Calculated properties

| crystal | space group | case | functional | remark | result | observed |
|---|---|---|---|---|---|---|
| ScTaMo4 | F-43m | Ti substituting for Ta, 1 in 4 | PBE | - | density of states within about 0.4 eV of the Fermi level 0.636 states/eV per atom | - |
| hexagonal ZnSe | - | (11-20) slab, film thickness 7.9 Å | PBEsol | - | surface energy 0.37 J/m2 | ZnSe (F-43m): surface energy 0.6 J/m² ((110) face, fracture energy, fracture experiments) |
| In2AlSc3N6 | C2/m, No. 12 | - | PBE | doubtful: it includes the strain energy of another functional's geometry | formation energy -1.10 eV/atom | - |
| Ti2CoNiSi8 | Cmmm | Zr substituting for Ti, 1 in 4 | r2SCAN | doubtful: it includes the strain energy of another functional's geometry | substitution energy -0.03 eV | - |
| ordered W0.5Mo0.5Ge0.75Si1.25 | Amm2, No. 38 | Sn_W defect (next to 3 Ge and 7 Si), 25% Sn doping | PBEsol | - | density of states within about 0.4 eV of the Fermi level 0.358 states/eV per atom | - |
| CuSrSb | P6_3/mmc, No. 194 | Se_Sb defect, 1-in-8 replacement | PBE | doubtful | density of states within about 0.4 eV of the Fermi level 0.248 states/eV per atom | - |
| InSc2YN4 | R3m, No. 160 | Sc_Y^× defect, 32 atoms/cell | PBE | - | mean outward shift of the defect site's first shell of neighbours -0.068 Å; largest shift of a host atom 0.068 Å | - |
| KCsTeCl6 | F-43m, No. 216 | - | HSE06 | - | calculated widest gap near the Fermi level 3.571 eV; calculated gap between filled and empty levels 3.571 eV | - |
| Cs2AgInCl6 double perovskite | Fm-3m | - | HSE06@PBE | - | calculated band gap 2.41 eV | - |
| BiAgBa | P6_3/mmc, No. 194 | Sr_Ba defect, 1-in-8 replacement | PBE | - | calculated gap between filled and empty levels 0.000 eV | - |
| NbTa2Ge6 | C222, No. 21 | - | PBEsol | - | formation energy -0.37 eV/atom | - |
| L12 Ni3Fe | Pm-3m | neutral Fe vacancy, 32-atom cell | LDA | doubtful | density of states within about 0.4 eV of the Fermi level 0.966 states/eV per atom | - |
| HfSTe | P3m1 | sheet, 1 layer | PBE+D3(BJ) | - | formation energy -1.14 eV/atom | - |
| ordered AlAs0.5P0.25Sb0.25 | Pm, No. 6 | - | PBEsol0 | doubtful: it includes the strain energy of another functional's geometry | energy of mixing from Al4As3Sb and Al4P3Sb in the Pmm2 structure 3.988 meV/atom | - |
| orthorhombic-I HfO2 | - | (001) slab, film thickness 15.1 Å | PBEsol | - | ionization potential 7.22 eV | - |
| Si3GeSn2 | Imm2 | (100) surface, 4.1 Å film, hydrogen-capped | HSE06@PBE | - | electron affinity 3.12 eV | - |
| cubic SrHfO3 | Pm-3m | V substituting for Hf, 1 in 8 | PBEsol | doubtful: the cell's symmetry or starting geometry may have kept it from a lower structure | calculated widest gap near the Fermi level 1.765 eV; calculated gap between filled and empty levels 0.000 eV | undoped SrHfO3 (cubic perovskite, Pm-3m): band gap 6.1 eV |
| Zn2CaAsSb | P3m1, No. 156 | Vac_Sb^× defect, 30 atoms/cell | WC | - | density of states within about 0.4 eV of the Fermi level 0.122 states/eV per atom | - |
| Zn2Co3O8 | P6_3mc, No. 186 | Mg_Zn defect (4-fold site), 1-in-4 replacement | HSE06 | - | calculated widest gap near the Fermi level 1.739 eV; calculated gap between filled and empty levels 1.739 eV; net spin moment of the cell 6 μB; largest spin moment on one atom 0.801 μB | - |
| C15 Zn2Hf | - | Sc_Hf defect, 1-in-8 replacement | PW91 | doubtful: it includes the strain energy of another functional's geometry | substitution energy -0.30 eV | - |
| ordered Ga0.4Al0.6P0.6As0.4 | Cm, No. 8 | (010) slab, film thickness 5.9 Å | PBE | - | electron affinity 4.97 eV | - |
| 2H-SiC | P63mc | (10-10) surface, 16.1 Å film, hydrogen-capped | PBE | - | distance between the film's outermost nuclei other than H 14.23 Å; shortest distance between two atoms other than H 1.881 Å | - |
| CdI2-type HfS2 | - | free-standing 2D crystal, 4-layer slab | HSE06@PBE | - | electron affinity 4.87 eV | - |
| PtPdSi2 | Pmn21 | - | PBE | - | formation energy -0.58 eV/atom | - |
| NiCoFe | P2/m, No. 10 | - | vdW-DF | - | density of states within about 0.2 eV of the Fermi level 0.823 states/eV per atom; spin polarisation near the Fermi level -63.70 %; largest spin moment on one atom 2.688 μB | - |
| Be2PI | R3m | sheet, 1 layer | PBE+D3(BJ) | - | cleavage energy 0.41 J/m2 | - |
| ordered Ga0.5Al0.5N | P3m1, No. 156 | Vac_Al^× defect, 36-atom supercell, referenced to the pure elements | PBEsol | - | formation energy 9.40 eV | - |
| rock-salt TiC | - | (110) slab, film thickness 12.3 Å | PBE | - | surface energy 3.60 J/m2 | TiC (Fm-3m): mean surface energy 1.19 J/m² (face) |
| ramsdellite MnO2 | Pnma | (001) surface, 7.0 Å film | PW91 | not the ground state | largest spin moment on one atom 2.808 μB | - |
| Cu4Pt | Immm, No. 71 | Vac_Pt^× defect, 35-atom host supercell, Cu-rich regime | r2SCAN | doubtful: it includes the strain energy of another functional's geometry | formation energy 0.96 eV | - |
| GaInO3 | R-3, No. 148 | (0001) slab, film thickness 9.4 Å | PBEsol | - | electron affinity 4.59 eV | - |
| marcasite-type OsSb2 | - | (100) slab, film thickness 6.0 Å | SevenNet-0 (machine-learned potential) | - | surface energy 1.54 J/m2 | - |